[r2SCAN] Li2PdBr6 in P-31m: Vzz(Br) = 54.59 10²¹ V/m², asymmetry parameter of the electric field gradient at the bromine site = 0.09, ν_NQR(⁷⁹Br) = 204.0 MHz, ⁷⁹Br NQCC = 407.5 MHz
[r2SCAN] BaPtBr4 in I4/mcm: Vzz(Br) = 40.61 10²¹ V/m², asymmetry parameter of the electric field gradient at the bromine site = 0.41, ν_NQR(⁷⁹Br) = 155.8 MHz, ⁷⁹Br NQCC = 303.1 MHz
[r2SCAN+rVV10] GeBr4 in I-43m: Vzz(Br) = 58.77 10²¹ V/m², asymmetry parameter of the electric field gradient at the bromine site = 0.00, ν_NQR(⁷⁹Br) = 219.33 MHz, ⁷⁹Br NQCC = 438.65 MHz